{"formula": "Fe2CoPd8", "sg": "C2/m", "xc": "EAM (force field)", "lowest zone-centre optic mode frequency (negative when imaginary) [cm⁻¹]": 93.92}
{"formula": "AuAlS2", "sg": "I-42d", "xc": "PET-OMAD-S (machine-learned potential)", "lowest zone-centre optic mode frequency (negative when imaginary) [cm⁻¹]": -41.08}
{"formula": "Y2GeC", "sg": "P6_3/mmc", "xc": "SevenNet-l3i5 (machine-learned potential)", "lowest zone-centre optic mode frequency (negative when imaginary) [cm⁻¹]": 60.36}
{"formula": "Ta3Nb4", "sg": "R3m", "xc": "SevenNet-0 (machine-learned potential)", "lowest zone-centre optic mode frequency (negative when imaginary) [cm⁻¹]": 64.71}
{"formula": "Ru2RhNi2Pt5", "sg": "R-3m", "xc": "SevenNet-l3i5 (machine-learned potential)", "lowest zone-centre optic mode frequency (negative when imaginary) [cm⁻¹]": 43.94}
{"formula": "TlLaIn2Cl6", "sg": "R3", "xc": "r²SCAN", "remark": "doubtful: it relaxed to a cell whose proportions differ from the given one's by over 8%", "lowest zone-centre optic mode frequency (negative when imaginary) [cm⁻¹]": 34.64}
{"formula": "TaMnPd6", "sg": "P4/mmm", "xc": "r²SCAN", "lowest zone-centre optic mode frequency (negative when imaginary) [cm⁻¹]": 85.39}
{"formula": "HfNi4Cd", "sg": "F-43m", "xc": "GGA-PBEsol", "lowest zone-centre optic mode frequency (negative when imaginary) [cm⁻¹]": 116.8}